First-principles data

Within r2SCAN, thorium nitride fluoride (R-3m, No. 166) is found to have a vib. free energy (50 K) of 52 meV atom⁻¹, a vib. free energy (100 K) of 50 meV atom⁻¹, a vib. free energy (200 K) of 38 meV atom⁻¹, a vib. free energy (298 K) of 17 meV atom⁻¹, a vib. free energy (600 K) of -86 meV atom⁻¹ and a vib. free energy (1000 K) of -279 meV atom⁻¹. Within r2SCAN, calcium carbide-III (C2/m, No. 12) is found to have a vib. free energy (50 K) of 78 meV atom⁻¹, a vib. free energy (100 K) of 76 meV atom⁻¹, a vib. free energy (200 K) of 65 meV atom⁻¹, a vib. free energy (298 K) of 46 meV atom⁻¹, a vib. free energy (600 K) of -50 meV atom⁻¹ and a vib. free energy (1000 K) of -231 meV atom⁻¹. PtRb<sub>3</sub>H<sub>5</sub> (P4/mbm, No. 127) was studied in r2SCAN, where its vib. free energy (50 K) equals 103 meV atom⁻¹, its vib. free energy (100 K) equals 98 meV atom⁻¹, its vib. free energy (200 K) equals 79 meV atom⁻¹, its vib. free energy (298 K) equals 53 meV atom⁻¹, its vib. free energy (600 K) equals -57 meV atom⁻¹ and its vib. free energy (1000 K) equals -252 meV atom⁻¹. D019 Co3Pt (P63/mmc) was studied in r2SCAN, where its vib. free energy (50 K) equals 35 meV atom⁻¹, its vib. free energy (100 K) equals 32 meV atom⁻¹, its vib. free energy (200 K) equals 17 meV atom⁻¹, its vib. free energy (298 K) equals -9 meV atom⁻¹, its vib. free energy (600 K) equals -131 meV atom⁻¹ and its vib. free energy (1000 K) equals -353 meV atom⁻¹. K<sub>2</sub>Mn<sub>3</sub>V<sub>2</sub>O<sub>11</sub>C (P6<sub>3</sub>/m, No. 176) was studied in r2SCAN+U, where its vib. free energy (50 K) equals 73 meV atom⁻¹, its vib. free energy (100 K) equals 71 meV atom⁻¹, its vib. free energy (200 K) equals 61 meV atom⁻¹, its vib. free energy (298 K) equals 42 meV atom⁻¹, its vib. free energy (600 K) equals -48 meV atom⁻¹ and its vib. free energy (1000 K) equals -222 meV atom⁻¹. Within r2SCAN+rVV10, C<sub>6</sub>H<sub>4</sub>CdN<sub>4</sub>S<sub>2</sub> (P2<sub>1</sub>/m, No. 11) is found to have a vib. free energy (50 K) of 160 meV atom⁻¹, a vib. free energy (100 K) of 158 meV atom⁻¹, a vib. free energy (200 K) of 148 meV atom⁻¹, a vib. free energy (298 K) of 133 meV atom⁻¹, a vib. free energy (600 K) of 62 meV atom⁻¹ and a vib. free energy (1000 K) of -74 meV atom⁻¹. Within r2SCAN, Ba<sub>2</sub>CuAs<sub>2</sub>O<sub>8</sub> (C2/m, No. 12) is found to have a vib. free energy (50 K) of 65 meV atom⁻¹, a vib. free energy (100 K) of 62 meV atom⁻¹, a vib. free energy (200 K) of 49 meV atom⁻¹, a vib. free energy (298 K) of 28 meV atom⁻¹, a vib. free energy (600 K) of -71 meV atom⁻¹ and a vib. free energy (1000 K) of -258 meV atom⁻¹. Within r2SCAN, Ruddlesden–Popper Sn<sub>2</sub>Ba<sub>3</sub>O<sub>7</sub> is found to have a vib. free energy (50 K) of 51 meV atom⁻¹, a vib. free energy (100 K) of 49 meV atom⁻¹, a vib. free energy (200 K) of 35 meV atom⁻¹, a vib. free energy (298 K) of 13 meV atom⁻¹, a vib. free energy (600 K) of -93 meV atom⁻¹ and a vib. free energy (1000 K) of -291 meV atom⁻¹. Within r2SCAN+U+rVV10, alpha-chromium tetrafluoride is found to have a vib. free energy (50 K) of 62 meV atom⁻¹, a vib. free energy (100 K) of 60 meV atom⁻¹, a vib. free energy (200 K) of 49 meV atom⁻¹, a vib. free energy (298 K) of 29 meV atom⁻¹, a vib. free energy (600 K) of -67 meV atom⁻¹ and a vib. free energy (1000 K) of -250 meV atom⁻¹. Within r2SCAN, Ti2Cu (I4/mmm) is found to have a vib. free energy (50 K) of 35 meV atom⁻¹, a vib. free energy (100 K) of 32 meV atom⁻¹, a vib. free energy (200 K) of 16 meV atom⁻¹, a vib. free energy (298 K) of -10 meV atom⁻¹, a vib. free energy (600 K) of -134 meV atom⁻¹ and a vib. free energy (1000 K) of -357 meV atom⁻¹. Within r2SCAN+U, Mn<sub>4</sub>CoO<sub>8</sub> (C2/m, No. 12) is found to have a vib. free energy (50 K) of 75 meV atom⁻¹, a vib. free energy (100 K) of 74 meV atom⁻¹, a vib. free energy (200 K) of 68 meV atom⁻¹, a vib. free energy (298 K) of 56 meV atom⁻¹, a vib. free energy (600 K) of -17 meV atom⁻¹ and a vib. free energy (1000 K) of -167 meV atom⁻¹. Within r2SCAN, GdVO4 (I41/a) is found to have a vib. free energy (50 K) of 70 meV atom⁻¹, a vib. free energy (100 K) of 69 meV atom⁻¹, a vib. free energy (200 K) of 59 meV atom⁻¹, a vib. free energy (298 K) of 43 meV atom⁻¹, a vib. free energy (600 K) of -43 meV atom⁻¹ and a vib. free energy (1000 K) of -212 meV atom⁻¹. Within r2SCAN, Cu<sub>2</sub>Bi<sub>2</sub>O<sub>2</sub>SeS (P4mm, No. 99) is found to have a vib. free energy (50 K) of 32 meV atom⁻¹, a vib. free energy (100 K) of 26 meV atom⁻¹, a vib. free energy (200 K) of 4 meV atom⁻¹, a vib. free energy (298 K) of -29 meV atom⁻¹, a vib. free energy (600 K) of -172 meV atom⁻¹ and a vib. free energy (1000 K) of -421 meV atom⁻¹. Within r2SCAN, Co<sub>4</sub>YB (P6/mmm, No. 191) is found to have a vib. free energy (50 K) of 45 meV atom⁻¹, a vib. free energy (100 K) of 43 meV atom⁻¹, a vib. free energy (200 K) of 30 meV atom⁻¹, a vib. free energy (298 K) of 7 meV atom⁻¹, a vib. free energy (600 K) of -103 meV atom⁻¹ and a vib. free energy (1000 K) of -307 meV atom⁻¹. Within r2SCAN+U, Ni<sub>3</sub>PtO<sub>8</sub>B<sub>2</sub> (C2/m, No. 12) is found to have a vib. free energy (50 K) of 91 meV atom⁻¹, a vib. free energy (100 K) of 90 meV atom⁻¹, a vib. free energy (200 K) of 84 meV atom⁻¹, a vib. free energy (298 K) of 72 meV atom⁻¹, a vib. free energy (600 K) of 4 meV atom⁻¹ and a vib. free energy (1000 K) of -139 meV atom⁻¹. CuC<sub>10</sub>N<sub>4</sub>H<sub>4</sub>S<sub>4</sub>Cl<sub>2</sub> (P-1, No. 2) was studied in r2SCAN+rVV10, where its vib. free energy (50 K) equals 146 meV atom⁻¹, its vib. free energy (100 K) equals 144 meV atom⁻¹, its vib. free energy (200 K) equals 136 meV atom⁻¹, its vib. free energy (298 K) equals 123 meV atom⁻¹, its vib. free energy (600 K) equals 58 meV atom⁻¹ and its vib. free energy (1000 K) equals -72 meV atom⁻¹. Er3BeCrS7 (P63) was studied in r2SCAN, where its vib. free energy (50 K) equals 43 meV atom⁻¹, its vib. free energy (100 K) equals 40 meV atom⁻¹, its vib. free energy (200 K) equals 25 meV atom⁻¹, its vib. free energy (298 K) equals 0.0 meV atom⁻¹, its vib. free energy (600 K) equals -116 meV atom⁻¹ and its vib. free energy (1000 K) equals -328 meV atom⁻¹. Within r2SCAN, CuLiO<sub>2</sub> (C2/m, No. 12) is found to have a vib. free energy (50 K) of 69 meV atom⁻¹, a vib. free energy (100 K) of 68 meV atom⁻¹, a vib. free energy (200 K) of 61 meV atom⁻¹, a vib. free energy (298 K) of 47 meV atom⁻¹, a vib. free energy (600 K) of -33 meV atom⁻¹ and a vib. free energy (1000 K) of -194 meV atom⁻¹. Ni<sub>5</sub>O<sub>8</sub> (C2/m, No. 12) was studied in r2SCAN+U, where its vib. free energy (50 K) equals 80 meV atom⁻¹, its vib. free energy (100 K) equals 80 meV atom⁻¹, its vib. free energy (200 K) equals 74 meV atom⁻¹, its vib. free energy (298 K) equals 63 meV atom⁻¹, its vib. free energy (600 K) equals -4 meV atom⁻¹ and its vib. free energy (1000 K) equals -148 meV atom⁻¹. Within r2SCAN+U, Ba<sub>2</sub>MnO<sub>6</sub>H<sub>6</sub> (P2<sub>1</sub>/c, No. 14) is found to have a vib. free energy (50 K) of 149 meV atom⁻¹, a vib. free energy (100 K) of 147 meV atom⁻¹, a vib. free energy (200 K) of 137 meV atom⁻¹, a vib. free energy (298 K) of 120 meV atom⁻¹, a vib. free energy (600 K) of 38 meV atom⁻¹ and a vib. free energy (1000 K) of -119 meV atom⁻¹. IrScBiO<sub>6</sub> (P-31c, No. 163) was studied in r2SCAN, where its vib. free energy (50 K) equals 62 meV atom⁻¹, its vib. free energy (100 K) equals 59 meV atom⁻¹, its vib. free energy (200 K) equals 48 meV atom⁻¹, its vib. free energy (298 K) equals 30 meV atom⁻¹, its vib. free energy (600 K) equals -64 meV atom⁻¹ and its vib. free energy (1000 K) equals -245 meV atom⁻¹. Within r2SCAN, TaCa<sub>3</sub>N<sub>3</sub> (Cmcm, No. 63) is found to have a vib. free energy (50 K) of 55 meV atom⁻¹, a vib. free energy (100 K) of 53 meV atom⁻¹, a vib. free energy (200 K) of 41 meV atom⁻¹, a vib. free energy (298 K) of 21 meV atom⁻¹, a vib. free energy (600 K) of -79 meV atom⁻¹ and a vib. free energy (1000 K) of -268 meV atom⁻¹. Within r2SCAN+rVV10, niobium oxytriiodide (C2, No. 5) is found to have a vib. free energy (50 K) of 31 meV atom⁻¹, a vib. free energy (100 K) of 24 meV atom⁻¹, a vib. free energy (200 K) of -2 meV atom⁻¹, a vib. free energy (298 K) of -39 meV atom⁻¹, a vib. free energy (600 K) of -193 meV atom⁻¹ and a vib. free energy (1000 K) of -455 meV atom⁻¹. PtCu<sub>2</sub>Y<sub>2</sub>SrBa<sub>2</sub>O<sub>10</sub> (C2/m, No. 12) was studied in r2SCAN, where its vib. free energy (50 K) equals 54 meV atom⁻¹, its vib. free energy (100 K) equals 52 meV atom⁻¹, its vib. free energy (200 K) equals 40 meV atom⁻¹, its vib. free energy (298 K) equals 20 meV atom⁻¹, its vib. free energy (600 K) equals -81 meV atom⁻¹ and its vib. free energy (1000 K) equals -271 meV atom⁻¹.